Calculated properties

formula; symmetry; functional; result
As1 K1 Mn4 Se3; Cmcm; r²SCAN; calculated least direct gap 1.55 eV
Li1 Na1 O7 Si3; Cc; r²SCAN; calculated least direct gap 5.89 eV
Cu2 Mg1 O4 Zr1; P2/m; r2SCANh; "calculated least direct gap 2.89 eV; density 5.06 g/cm³"
Ra3SeF4; R-3m; r2SCANh; "calculated least direct gap 3.58 eV; density 6.64 g/cm³; energy above competing phases 21 meV/atom"